Crystal & Functional & Remark & E_th (thermochemical, 0 K) [eV] \\
\hline
dissociative electron capture by gaseous CoCl2(NH3) to give CoCl(NH3) + Cl⁻ & B2GP-PLYP-D3(BJ)//ωB97X-D3(BJ) & not checked against measurements; spin-contaminated & -0.08 \\
the gas-phase dissociative electron attachment e⁻ + ScH(OMe)2 → Sc(OMe)2⁻ + H & ωB97M-V//ωB97X-D3(BJ) & not checked against measurements & 2.45 \\
reaction TaH2Cl2(g) + e⁻ → TaH2Cl⁺(g) + Cl⁻(g) + e⁻ & r²SCAN-D4//ωB97X-D3(BJ) & not checked against measurements & 9.25 \\
reaction SiClBr2I(g) + e⁻ → SiClBrI⁺(g) + Br⁻(g) + e⁻ & CCSD(T)//ωB97X-D3(BJ) & not checked against measurements & 7.96 \\
the gas-phase dissociative electron attachment e⁻ + BeMe → Be + CH3⁻ & PBE0-D3(BJ)//ωB97X-D3(BJ) & not checked against measurements & 2.45 \\
reaction BF3(OH2)(g) + e⁻ → BF3⁻(g) + H2O(g) & ωB97M-V//ωB97X-D3(BJ) & not checked against measurements & 0.91 \\
the gas-phase dissociative electron attachment e⁻ + AlH2(vinyl) → AlH(vinyl)⁻ + H & ωB97M-V//ωB97X-D3(BJ) & not checked against measurements & 2.56 \\
electron-impact ion-pair formation from gas-phase Si(GeH3)F3 producing SiF3⁻ and GeH3⁺ & r²SCAN-D4//ωB97X-D3(BJ) & not checked against measurements & 9.19 \\
process SiF2I(g) + e⁻ → SiFI(g) + F⁺(g) + 2e⁻ & B2GP-PLYP-D3(BJ)//ωB97X-D3(BJ) & not checked against measurements & 22.05 \\
gas-phase dissociative electron attachment e⁻ + Ta(NtBu)H2 → Ta(NtBu)H + H⁻ & PBE0-D3(BJ)//ωB97X-D3(BJ) & not checked against measurements; a ground state's spin is unsure; lacks the spin-orbit correction & 2.69 \\
the gas-phase ion-pair formation e⁻ + AlMe(OH) → AlMe⁺ + OH⁻ + e⁻ & CCSD(T)//ωB97X-D3(BJ) & not checked against measurements & 10.02 \\
the gas-phase dissociative ionization e⁻ + PFCl → PCl⁺ + F + 2 e⁻ & r²SCAN-D4//ωB97X-D3(BJ) & not checked against measurements & 14.15 \\